| compound | space group | system | functional | result |
|---|---|---|---|---|
| Ru3Al2Si3 | P-1 | holes | HSE06 + spin-orbit coupling | highest power factor over relaxation time (300 K) 6.4 ×10¹⁰ W/(m K² s); highest power factor over relaxation time (600 K) 19 ×10¹⁰ W/(m K² s); highest power factor over relaxation time (900 K) 33 ×10¹⁰ W/(m K² s) |
| InPSeS3 | P1 | conduction electrons | r²SCAN + spin-orbit coupling | highest power factor over relaxation time (with a coefficient of at least 100 microvolt per K, 300 K) 8.0 ×10¹⁰ W/(m K² s) |